Compound & Case & Theory & Remark & Result \\
\hline
otherwise H-terminated 4H-SiC(0001) with bilayer steps & reaction SiH2Cl2(g) → SiH2Cl* + Cl* (dissociative adsorption; SiH2Cl goes to the C atom and Cl to the Si atom) at an atom of a step's edge and a top atom bonded to it (bare C and bare Si), periodic surface cell, 2.62 nm² & HSE06-D3(BJ)//r2SCAN+rVV10 & not checked against measurements & reactant adsorption energy (negative if bound) -0.60 eV; reaction energy relative to the separated reactants -3.10 eV \\
Si-terminated (021) surface of C49-TiSi$_{2}$ containing one O-on-Ti point defect at a depth of 4.2 Å & axes a < c < b, O relaxes off the site & RPBE on rescaled rev-vdW-DF2 geometries & the same calculation in rev-vdW-DF2 missed its lab check on pure metals; the real surface would probably be partly covered by its own adatoms & O_Ti defect formation energy with chemical potentials from gas-phase H$_{2}$O minus H$_{2}$ for O and the elemental solid for Ti 3.82 eV; impurity segregation energy, E(this site) − E(same site type 4.5 Å deep) 0.11 eV \\
argutite (germanium(IV) oxide) & S-on-O substitution, neutral, defect concentration 1 × 10²⁰ cm⁻³ & HSE06 (partly with r2SCAN force constants) + T-matrix and Boltzmann transport & the same calculation in r2SCAN missed its lab check & phonon thermal conductivity normal to the c-axis at 300 K 33.8 W/(m·K); κ$_{ph}$(300 K) along c 57.4 W/(m·K) \\
ferroelectric o-phase (Pca21) ZrO$_{2}$ (001) layer between two grounded Ag (111) contacts & single-domain film of 8 cation layers, sharp interfaces, fcc Ag electrodes strained to the film lattice, P relative to cubic fluorite & PBEsol on r2SCAN+rVV10 geometries & the same calculation in HSE06 missed its lab check; the electrode is strained by up to 5.3% & Schottky barrier for electrons Φ$_{Bn}$ (P away from the contact) 1.82 eV; electron Schottky barrier height with polarization pointing toward the interface 1.66 eV; p-type Schottky barrier with polarisation pointing away from the interface 2.09 eV; p-type Schottky barrier with polarisation pointing towards the interface 2.25 eV \\